Calculated properties

Task: estimate the LAK ΔSCF on r²SCAN geometries result for an In atom (with a share of the trapped electrons; neighbours O at 2.11, 2.19, 2.23 and 2.33 Å; nearest metal Ga at 2.85 Å; 2.25 Å from the defect) at an O vacancy (charge 0; the missing O was bonded to 2 In, 1 Ga and 1 Zn; nearest metals Ga at 1.5 Å, Zn at 2.2 Å, In at 2.3 Å, In at 2.8 Å and Ga at 3.3 Å) in InGaZnO4 (amorphous, quench rate = 270 K/ps) (remark: not checked against measurements; a learned potential made the glass).
Answer: indium 3d core-level binding energy minus its mean value in the film without defects -0.25 eV